c-boron arsenide, F(i), q = +1, defect density 1×10²⁰ cm⁻³, without phonon-carrier scattering | r²SCAN + T-matrix and Boltzmann transport (remark: this method missed its lab check on dopants that give free carriers; rough, as an atom is too loosely held to be harmonic; its structure depends on the supercell's size) | phonon thermal conductivity at 300 K including only the defect's force-constant perturbation and not its mass: 171 W/m-K
wurtzite gallium nitride (P63mc), F(N)-B(Ga) pair, charge +2, Cs symmetry, local vibrational mode: the 3rd highest of 9, mostly of atoms other than the defect's B and F | HSE06 at r²SCAN's lattice | harmonic vibrational wavenumber: 816 cm-1
Σ79 (11 1 6)[11-2] symmetric tilt grain boundary in bcc W | r2SCAN | distance from the center of the largest interstitial hole to the nearest nucleus: 2.26 Å
gaseous CF2ClI⁺, doublet, cation of: chlorodifluoroiodomethane | ωB97X-D3(BJ) | Hirshfeld spin population on the Cl atom: 0.15 | Hirshfeld spin population on the I atom: 0.85
clean Ru(0001), reaction MeSH → CH3S* + H* (MeSH = methanethiol), 10 Pa gas pressure, 1.01 nm² cell | transition-state theory on r²SCAN+rVV10 (remark: this method missed its lab check on sticking probabilities; with estimated vibrations) | log10 of the pre-exponential factor for the reaction from the adsorbed state in s⁻¹ at 250 °C: 12.5 | log10 of the first-order rate constant for reaction of the adsorbed species, in s⁻¹, at 250 °C: 11.3
V_O–Cl complex near the a-Al2O3/a-InGaZnO4 interface, within non-crystalline Al2O3, 2.0 Å from interface no. 1 | HSE06 (remark: one site in one model; a lower structure may be missing; not checked against measurements) | passivation energy with respect to molecular Cl2 for E_F at midgap of amorphous InGaZnO4 (exothermic < 0): -0.58 eV | DFT reaction energy of HCl passivation with 1/2 H2 by-product, E_F at mid-gap in amorphous InGaZnO4 (negative values exothermic): 0.40 eV
SiI3N(CH3)2 on Si-terminated TiSi(210) (b < c < a setting) | rev-vdW-DF2 | minimum adsorbate–surface I–Ti distance: 2.91 Å | r_max(C–N), adsorbate-internal bonds: 1.47 Å | N-Si bond length of the adsorbed species: 1.71 Å | r_max(Si–I), adsorbate-internal bonds: 2.56 Å
Y3In5 (Cmcm), r²SCAN geometry, b < a < c setting | r²SCAN+SOC | ρ₀λ product along a (constant mean free path approximation): 21.4 ×10⁻¹⁶ Ω m² | ρ₀λ product along b (constant mean free path approximation): 30.3 ×10⁻¹⁶ Ω m² | ρ₀λ product along c (constant mean free path approximation): 22.5 ×10⁻¹⁶ Ω m² | ratio λ/⟨σ⟩ of mean free path to direction-averaged conductivity (constant λ): 24.1 ×10⁻¹⁶ Ω m²